Calculations on monoclinic MnFeB8 in C2/m with PBE+rVV10L yield an average DOS within approximately ±0.2 eV of the Fermi level of 0.130 states/eV per atom, a spin polarization around the Fermi energy of -26.18 % and a maximum site-projected spin moment of 0.533 Bohr magnetons.

Calculations on Hf5Al2C3 in R-3m (-1.2% uniaxial strain along [11-20]) with DFT-PBE (remark: doubtful) yield an average DOS within approximately ±0.2 eV of the Fermi level of 0.247 states/eV per atom.